The (210) surface of Mg2GeSiN4 (space group Pmn21) was studied in r2SCAN meta-GGA, where its γ_surf equals 1.75 J m⁻².
Within r²SCAN+rVV10, without spin-orbit coupling, averaged at 300 K, over all directions, rhombohedral InGaAsP (space group R3m) is found to have a mean hole effective mass mh* of 0.36 m₀.
cubic LaMn3Fe4O12 (space group Im-3) was studied in r²SCAN+U, where its ΔEf equals -2.11 eV/atom.
YBiTe3 (space group R3m) was studied in r²SCAN+D4, where its net spin moment equals 0.00 μB per atom.
Within RPBE, the (105) surface of CoPt4 (space group I4/mmm) is found to have a ΔE_H (RPBE) of -0.38 eV, a ΔE_S (RPBE) of -1.441 eV and a difference in energy of adsorption (H minus S) at the GGA-RPBE level of 1.06 eV.
Within r2SCAN meta-GGA, nordenskiöldine (CaSn(BO3)2) is found to have a hole polaron level above the VBM of 2.01 eV and an energy gain upon hole self-trapping of 0.747 eV.
Within r²SCAN+rVV10, monoclinic La4Bi3Se (space group P2/c) is found to have a crystallographic density Dx of 7.63 g/cc, an E_compound − E_competing phases of 15 meV per atom, a cohesion energy of 4.94 eV/atom and an electronic density of states at the Fermi level N(EF) of 0.33 per eV per atom.
monoclinic Pd3Bi2S2 (0 0 1) (space group C2/m) was studied in r²SCAN+rVV10, where its WF equals 4.65 eV.